Q: What does r2SCAN give for a (10-1)-oriented surface of Dy2Tm3S6 (space group C2/m)?
A: The adsorption energy of the undissociated NH3 molecule with the r²SCAN meta-GGA is -1.04 eV.

Task: estimate the HSE06 with spin-orbit coupling where it matters, over all directions result for dolomite-type barium titanium borate.
Answer: average electron effective mass 2.50 mₑ

Q: What does r2SCAN give for Ti4Ga2AlGe5 (space group I-4m2)?
A: The bulk modulus is 118 GPa.

Task: estimate the rev-vdW-DF2 result for Sn2Te5 (space group C2/m).
Answer: volume 34.5 Å3/atom